First-principles data

Q: What does PBE+D3 give for AuInTe2 (R-3m)?
A: The average DOS within approximately ±0.2 eV of the Fermi level is 0.551 states/eV per atom and the mean Fermi speed is 7.882 10⁵ m/s.

Task: estimate the DFT-PBEsol result for C3Ta2V (I4/mmm, #139) (-0.75% biaxial strain in the (001) plane).
Answer: average DOS within approximately ±0.2 eV of the Fermi level 0.381 states/eV per atom, total energy per atom referenced to zero strain 3.109 meV per atom and mean biaxial stress (tension positive) -6.614 GPa

Task: estimate the revPBE result for delta-hafnium nitride.
Answer: average DOS within approximately ±0.2 eV of the Fermi level 0.302 states/eV per atom and mean Fermi speed 10.93 10⁵ m/s

Q: What does DFT-PBE give for CeMg (Pm-3m, #221) (+0.8% uniaxial strain along [001]) (remark: doubtful)?
A: The average DOS within approximately ±0.2 eV of the Fermi level is 2.849 states/eV per atom.